At the HSE level, low-density amorphous InGaZnO4 (5.24 g/cm³) with one O atom replaced by F (at an O position whose bonds measured 1.82 and 1.89 Å to Ga and 2.03 Å to Zn before the defect was introduced) (remark: a learned potential made the glass; not checked against measurements; one site in one model) shows an O-vacancy filling reaction energy vs. ½F2 (q_empty = 0, q_filled = +1, E_F at CBM, favorable below zero) of -4.72 eV and an O-vacancy filling reaction energy vs. ½F2 (q_empty = +2, q_filled = +1, E_F at CBM, favorable below zero) of -4.23 eV.